Calculated properties

r2SCAN gives S trapped at a vacancy of C in TaC [Fm-3m] (S next to 6 Ta and 12 C) (remark: not checked against measurements; the small cell strains the interstitial, raising its energy) a vacancy trapping energy of interstitial sulfur neglecting zero-point energy (positive when trapping is favorable) of 5.89 eV and a vacancy trapping energy of interstitial sulfur with zero-point correction (positive when trapping is favorable) of 5.89 eV. rev-vdW-DF2 gives an ordered monolayer of the phosphonic acid C12H27O3P (R-PO(OH)2 → RPO3H* + ½ H2, R = dodecyl) on bare Nb(110) surface (3.72 molecules per nm², 2 per cell) a total number of gauche linkages in the tails of 0 per cell, an average number of bonds to the surface of 3 per molecule and a mean bond length between adsorbate O and surface Nb of 2.26 Å. PBEsol gives the band of the bend of CH bonded to two C and Ru (mixed with the C-C stretch of CH bonded to two C and Ru; C-C stretch of CH2 bonded to two C; the highest in wavenumber of 6 such; one mode per cell) at the reacting site after the step Ru(EtCp)2 → C14H17Ru* + H* (Ru(EtCp)2 dissociates at a C-H bond of an ethyl's CH3) on iridium(111) carrying a quarter monolayer of oxygen in fcc hollows, (2×2) (1.0 nm² cell) (remark: such values missed their lab check in r2SCAN+rVV10; the product may have lower forms) a vibrational frequency in the harmonic approximation of 1445 1/cm. r²SCAN ΔSCF on r²SCAN+rVV10 geometries predicts that a C atom (in C9H24N3Zr; bonded to 2 H, N and C; one of 3 alike) of the adsorbed product of the step O-H* + Zr(NEtMe)4 → O-Zr(NEtMe)3* + HNEtMe on (0001)-oriented α-Al2O3 with its surface hydroxylated to 15.3 bridging OH per nm² (coverage 0.73 per nm²) (remark: its lab check passed, but had no case like this; the product may have lower forms) has a C 1s binding energy (referenced to the vacuum level of the adsorbate-free surface, calibrated to one measured line) of 289.35 eV. r²SCAN+rVV10 predicts that BCl3 on NH2/H-terminated AlN(10-10), one NH2 per top Al and one H per top N (coverage 1.08 per nm², intact) has a Bader charge on the adsorbate (net, positive for electron loss) of -0.07 e and a VL shift upon adsorption of 1.54 eV. HSE06 ΔSCF on r²SCAN+rVV10 geometries predicts that a Cl atom (bonded to Si of the surface) of reacted ZrCl4 (split into Cl3Zr (on Si) and Cl (on Si)) on Si(111)-2×2 with adatoms plus rest atoms, clean (coverage 0.65 per nm²) (remark: its lab check passed, but had no case like this; the real surface's full reconstruction is left out; other products may be lower) has a Cl 2p3/2 binding energy (referenced to the vacuum level of the adsorbate-free surface, calibrated to one measured line) of 203.85 eV. r2SCAN predicts that C migration by the interstitial mechanism in Ti5Si3 [P63/mcm] (remark: not checked against measurements; a lower path may have been missed) has a migration barrier for 3D diffusion without ZPE correction of 3.87 eV and a migration energy for three-dimensional diffusion including zero-point energy of 3.85 eV. r²SCAN+rVV10 predicts that an N atom (in C11H24N3Zr; bonded to 2 C and Zr; N-C 1.45 Å, N-Zr 2.11 Å) of reacted ZrCp(NMe2)3 (turned into C11H24N3Zr (with H from the slab, on O)) on β-Si3N4 (0001) with surface densities of 6.0 nm⁻² for OH and 6.0 nm⁻² for NH (coverage 0.67 per nm²) (remark: the surface is metastable, as it has a lower form; other products may be lower) has a z − z(top heavy atom of the adsorbate-free surface) of 3.9 Å. DD-r²SCAN gives interstitial Ni in monoclinic HfO2 [P21/c] (net spin 1 μB at charge +1 and 0 μB at charge 0) (remark: a lower electronic state was found; one vibration describes it poorly; such barriers missed their lab check, and real ones can be far lower) an electron capture barrier Eb (classical, CCD, initial charge state q = +1) of 0.25 eV and an activation barrier for capture of an electron at charge +1, Marcus model of 0.06 eV. RPBE ΔSCF on r²SCAN+rVV10 geometries predicts that a Cl atom (bonded to 3 Ti of the surface) of reacted SiMe3Cl (split into C3H7Si (on Ti), 2 × H (on Ti) and Cl (on Ti)) on bare Ti(0001) (coverage 0.84 per nm²) (remark: its lab check passed, but had no case like this; other products may be lower) has a BE(Cl 2p3/2) relative to the Fermi edge with single-line experimental calibration of 199.57 eV. r2SCAN predicts that interstitial Cl in Ta2AlC [P63/mmc] (most stable site, Cl next to 2 Ta and 3 Al) has a closest Cl-Ta contact of 2.35 Å, a closest Cl-Al contact of 2.36 Å and a shortest distance from Cl to any Al site of the undistorted host lattice of 1.78 Å. r²SCAN+rVV10 predicts that Br on As's site in Al2SbAs [P-4m2] (an ordered alloy) has a Bader charge of the Br atom in charge state +2 of -0.86 e and a Bader charge of the Br atom in charge state +1 of -0.92 e. HSE06 on r²SCAN geometries predicts that AlSb (F-43m) at 6.25% Be occupancy of the Al site (1.1×10²¹ Be atoms per cm³) (periodic array of neutral dopants, at the undoped r2SCAN+rVV10 lattice, no spin-orbit coupling) (remark: not checked against measurements) has a dopant-induced VB edge shift (host-core reference) of 0.143 eV, a remaining spectral weight at the top of the valence band of 99 %, an atom-projected weight of Be at the valence band edge EV of 1.2 %, a ΔEC on doping (host-core aligned) of 0.091 eV, a retained spectral weight at the conduction band minimum (CBM) of 99 % and a beryllium character of the conduction band edge of 1.3 %. r²SCAN on HSE06 geometries gives Ge_Y–Ge_Y in cubic Y2O3 [Ia-3, cubic] (charge +1, spin 1/2, on the Y site with 6 O at a mean 2.28 Å and the Y site with 6 O at a mean 2.28 Å, about C1 symmetry, nucleus: Ge with 3 O at 1.82 to 1.89 Å, part of the defect and with the most spin) (remark: this charge is never the stable one) a net spin within the atom's Voronoi cell of 0.483 electrons. PW6B95-D3(BJ)//ωB97X-D3(BJ) gives the reactant complex for gas-phase abstraction from RhH(CO)4 by CF3 to give Rh(CO)4 and CHF3 (doublet) (remark: not checked against measurements) a relative enthalpy ΔH at 298 K (isolated reactants taken as zero) of -3.5 kJ mol⁻¹. RPBE on rescaled rev-vdW-DF2 geometries predicts that N out-diffusion at the Al-terminated θ-CuAl2(001) surface (the most weakly bound atom of an adsorbed layer of 9.6 N atoms/nm² (7 per cell), with the others left on the surface, from its most stable site 2.15 to 5 Å deep to that up to 2.15 Å deep) (remark: not checked against measurements; the layer reconstructs the surface, and other reconstructions may be lower; a whole plane shifted sideways, so it may depend on the slab's size; metastable, as a structure with another adatom moved lies lower; a lower minimum on the inner side makes the barrier from there higher; the saddle leads to a state with another adatom moved) has a zero-point-exclusive overall barrier height of 1.08 eV.